CaS [#194] by revPBE+D3(BJ) → ε_s 8; vs experimental value: CaS (Fm-3m): static permittivity = 9.3
CaLuScTe2Se2 [#10] by optB88-vdW → volume 29 A^3/atom